First-principles data

Compound; Case; Method; Remark; Result
a 4-layer stack of BN in Ab Ba Ac Ca stacking; sites lettered from the bottom, anions in capitals; r2SCAN+rVV10; not checked against measurements; "mean electrostatic potential at layer 2's atoms minus layer 1's (from the bottom) 26.5 mV; electron transfer upward from layer 1 to layer 2 -0.15 ×10¹² cm⁻²; mean electrostatic potential at layer 3's atoms minus layer 2's (from the bottom) 119.7 mV; electron transfer upward from layer 2 to layer 3 -3.22 ×10¹² cm⁻²; mean electrostatic potential at layer 4's atoms minus layer 3's (from the bottom) -22.0 mV; electron transfer upward from layer 3 to layer 4 0.17 ×10¹² cm⁻²"
a 5-layer stack of GaS in AbbA BccB AbbA BccB AbbA stacking; sites lettered from the bottom, anions in capitals; optB86b-vdW; not checked against measurements; "mean electrostatic potential at layer 2's atoms minus layer 1's (from the bottom) -8.5 mV; mean electrostatic potential at layer 3's atoms minus layer 2's (from the bottom) 15.7 mV; mean electrostatic potential at layer 4's atoms minus layer 3's (from the bottom) -15.7 mV; mean electrostatic potential at layer 5's atoms minus layer 4's (from the bottom) 8.5 mV"